Calculated properties

ScAu2In (P4/mmm, #123) by r2SCAN meta-GGA -> Vzz(Au) -7.28 ×10²¹ V/m², Au quadrupolar asymmetry parameter ηQ 0.00
CaV2Ir2 (I4/mmm, #139) by r2SCAN meta-GGA -> Vzz(Ir) -25.6 ×10²¹ V/m², Ir quadrupolar asymmetry parameter ηQ 0.00, magnitude of the Ir quadrupole coupling constant 504 MHz, highest zero-field quadrupole resonance frequency of the Ir nuclei 252 MHz
AuSn2S (R-3m, #166) by r2SCAN meta-GGA -> Vzz(Au) -23.2 ×10²¹ V/m², Au quadrupolar asymmetry parameter ηQ 0.00, magnitude of the Au quadrupole coupling constant 307 MHz, highest zero-field quadrupole resonance frequency of the Au nuclei 153 MHz
Ir2Al5 (Cccm) by r2SCAN meta-GGA -> Vzz(Ir) -9.58 ×10²¹ V/m², Ir quadrupolar asymmetry parameter ηQ 0.77, magnitude of the Ir quadrupole coupling constant 189 MHz, highest zero-field quadrupole resonance frequency of the Ir nuclei 103 MHz
MgIrIn2 (Cmcm, #63) by r2SCAN meta-GGA -> Vzz(Ir) 7.53 ×10²¹ V/m², Ir quadrupolar asymmetry parameter ηQ 0.81
BaAu2Ge2 (I4/mmm, #139) by r2SCAN meta-GGA -> Vzz(Au) 3.02 ×10²¹ V/m², Au quadrupolar asymmetry parameter ηQ 0.00
Ag3IrCl2F6 (C2/m, #12) by r2SCAN meta-GGA -> Vzz(Ir) 26.3 ×10²¹ V/m², Ir quadrupolar asymmetry parameter ηQ 0.71, magnitude of the Ir quadrupole coupling constant 519 MHz, highest zero-field quadrupole resonance frequency of the Ir nuclei 281 MHz
YIr2Ga5 (Immm, #71) by r2SCAN meta-GGA -> Vzz(Ir) 13.8 ×10²¹ V/m², Ir quadrupolar asymmetry parameter ηQ 0.63, magnitude of the Ir quadrupole coupling constant 273 MHz, highest zero-field quadrupole resonance frequency of the Ir nuclei 145 MHz
HgSn2I4 (R-3m, #166) by r2SCAN+rVV10 -> Vzz(Hg) -2.10 ×10²¹ V/m², Hg quadrupolar asymmetry parameter ηQ 0.00, magnitude of the Hg quadrupole coupling constant 19.6 MHz, highest zero-field quadrupole resonance frequency of the Hg nuclei 9.81 MHz
Ir2PtGe4 (C2/m, #12) by r2SCAN meta-GGA -> Vzz(Ir) 12.2 ×10²¹ V/m², Ir quadrupolar asymmetry parameter ηQ 0.97, magnitude of the Ir quadrupole coupling constant 240 MHz, highest zero-field quadrupole resonance frequency of the Ir nuclei 138 MHz, Vzz(Pt) 13.3 ×10²¹ V/m², Pt quadrupolar asymmetry parameter ηQ 0.31
Ca8Pt2Si (Cm, #8) by r2SCAN meta-GGA -> Vzz(Pt) -13.7 ×10²¹ V/m², Pt quadrupolar asymmetry parameter ηQ 0.41
BaSr2Al (P4mm, #99) by r2SCAN meta-GGA -> Vzz(Ba) -4.39 ×10²¹ V/m², magnitude of the Ba quadrupole coupling constant 25.1 MHz, highest zero-field quadrupole resonance frequency of the Ba nuclei 12.5 MHz, Vzz(Al) -1.36 ×10²¹ V/m², magnitude of the Al quadrupole coupling constant 4.81 MHz, highest zero-field quadrupole resonance frequency of the Al nuclei 1.44 MHz
SrScAu2 (P4/mmm) by r2SCAN meta-GGA -> Vzz(Au) -7.70 ×10²¹ V/m², Au quadrupolar asymmetry parameter ηQ 0.00, magnitude of the Au quadrupole coupling constant 102 MHz, highest zero-field quadrupole resonance frequency of the Au nuclei 50.9 MHz
SrPt2Zn (R-3m, #166) by r2SCAN meta-GGA -> Vzz(Pt) -28.6 ×10²¹ V/m², Pt quadrupolar asymmetry parameter ηQ 0.22
NiRu2Ir2 (C2/c, #15) by r2SCAN meta-GGA -> Vzz(Ir) -2.19 ×10²¹ V/m², Ir quadrupolar asymmetry parameter ηQ 0.70, magnitude of the Ir quadrupole coupling constant 43.2 MHz, highest zero-field quadrupole resonance frequency of the Ir nuclei 23.3 MHz
Pt4AgZn8 (Pmm2, #25) by r2SCAN meta-GGA -> Vzz(Ag) -1.73 ×10²¹ V/m², Ag quadrupolar asymmetry parameter ηQ 0.52
RhIrB (Fdd2, #43) by r2SCAN meta-GGA -> Vzz(Ir) 11.5 ×10²¹ V/m², Ir quadrupolar asymmetry parameter ηQ 0.62, magnitude of the Ir quadrupole coupling constant 227 MHz, highest zero-field quadrupole resonance frequency of the Ir nuclei 121 MHz
Y3O (R-3c, #167) by r2SCAN meta-GGA -> Vzz(Y) -2.80 ×10²¹ V/m², Y quadrupolar asymmetry parameter ηQ 0.33, Vzz(O) -0.19 ×10²¹ V/m², magnitude of the O quadrupole coupling constant 0.117 MHz, highest zero-field quadrupole resonance frequency of the O nuclei 0.035 MHz
BaCa2Pt (Cmcm, #63) by r2SCAN meta-GGA -> Vzz(Pt) -14.5 ×10²¹ V/m², Pt quadrupolar asymmetry parameter ηQ 0.95
Nb6WPt (I4/mmm, #139) by r2SCAN meta-GGA -> Vzz(Pt) -4.53 ×10²¹ V/m², Pt quadrupolar asymmetry parameter ηQ 0.00
LaIrCu4 (Cmmm, #65) by r2SCAN meta-GGA -> Vzz(Ir) -29.0 ×10²¹ V/m², Ir quadrupolar asymmetry parameter ηQ 0.85
SrMg4Au (Pmma) by r2SCAN meta-GGA -> Vzz(Au) 4.92 ×10²¹ V/m², Au quadrupolar asymmetry parameter ηQ 0.94
Pd3PtIn2Te6 (P-3m1) by r2SCAN+rVV10 -> Vzz(Pt) 6.93 ×10²¹ V/m², Pt quadrupolar asymmetry parameter ηQ 0.00
IrAuZn (P4/nmm, #129) by r2SCAN meta-GGA -> Vzz(Ir) 1.44 ×10²¹ V/m², Ir quadrupolar asymmetry parameter ηQ 0.00, magnitude of the Ir quadrupole coupling constant 28.5 MHz, highest zero-field quadrupole resonance frequency of the Ir nuclei 14.2 MHz, Vzz(Au) 11.6 ×10²¹ V/m², Au quadrupolar asymmetry parameter ηQ 0.00